Calculated properties

We ran hybrid DFT (HSE06) on tetragonal Pt2Pd3 in I4/mmm, No. 139 (biaxially strained by +1% in the (110) plane) and found that its lowest q = 0 optical phonon frequency ν_opt (minus sign if imaginary) is 58.70 1/cm.
When tetragonal AlCu in I41/amd, No. 141 is calculated with DFT (r2SCAN), the D(E) averaged from about 0.2 eV below to about 0.2 eV above E_F is 0.339 states/eV per atom, the Fermi velocity averaged over the Fermi surface is 9.027 10⁵ m/s, the unscreened plasma energy averaged over polarisation directions is 7.920 eV, the ab-plane unscreened plasma frequency is 8.161 eV, the intraband plasma energy for polarisation parallel to the c axis is 7.416 eV and the ρ × λ (directional average) is 8.166 10⁻¹⁶ Ω m².
We ran SevenNet-0 (machine-learned potential) on tetragonal CaZnSi2N4 in I-4, No. 82 and found that its c44 is 101.9 GPa, its ν_VRH is 0.315, its longitudinal acoustic velocity (polycrystalline average) is 7.651 km/s, its polycrystalline transverse sound velocity is 3.973 km/s and its Debye temperature from elastic constants is 585.4 K.
We ran DFT (r2SCAN) on rhombohedral calcium metagermanate (CaGeO3) in R-3, No. 148 and found that its calculated minimum direct band gap is 5.096 eV.
We ran DFT (PBEsol) on tetragonal K4InBr5 in I4/m, No. 87 and found that its ⟨ε_∞⟩ is 3.235, its directionally averaged long-wavelength refractive index is 1.799 and its birefringence (n_e − n_o) is 0.096.
When Pb3SnO6 in R-3 (at 1.5 GPa) is calculated with DFT-LDA (remark: without LO-TO splitting), the highest Γ-point phonon frequency is 661 1/cm.
When rhombohedral AgB in R-3m, No. 166 is calculated with DFT (PBEsol), the atomic volume is 11.9 Å3/atom.
We ran PET-OMat-S (machine-learned potential) on Cu2HgPbS4 in I-42m (-1% biaxial strain in the (001) plane) and found that its atomic volume is 22.6 Å3/atom.
We ran WC on hexagonal BaNiSe3 in P63/mmc, No. 194 and found that its D(E) averaged from about 0.2 eV below to about 0.2 eV above E_F is 0.757 states/eV per atom.
We ran DFT (PBEsol) on rhombohedral silver aluminium telluride (AgAlTe2) in R-3m, No. 166 and found that its Debye temperature from elastic constants is 226.6 K.
We ran PET-MAD-S 1.6 (machine-learned potential) on monoclinic CsAuZnTeSe in C2/m, No. 12 and found that its compression modulus is 20 GPa.
We ran DFT (r2SCAN) on orthorhombic ordered LaBr2I0.5Cl0.5 in Amm2, No. 38 and found that its cell length a is 9.354 Å, its unit cell dimension b is 4.275 Å, its c is 13.53 Å, its mass density is 4.663 g/cm³, its avg. NN distance r_NN is 3.038 Å and its minimum first-shell distance around Cl is 2.823 Å.